crystal	case	method	remark	¹⁷O C_Q [MHz]
amorphous phase of InGaZnO4 (3 K/ps quench)	O atom (bonded to 1 In and 3 Ga at 1.85 to 2.19 Å), defect-free, quenched sample 7	LAK on r2SCAN geometries	such values missed their lab check; a learned potential made the glass	-2.66